ZrV9Mo2Si4 [P1] (far pair) was studied in r2SCAN, where its density of states N(E) averaged over approximately EF ± 0.4 eV equals 1.002 states/eV per atom.
Within rVV10, Hf3TaS2Se6 [P2/m] is found to have a density of states N(E) averaged over approximately EF ± 0.4 eV of 0.311 states/eV per atom, a Voigt–Reuss–Hill shear modulus of 24.94 GPa, an aggregate Young's modulus Y (VRH) of 61.39 GPa and a Poisson's ratio (Voigt–Reuss–Hill average) of 0.231.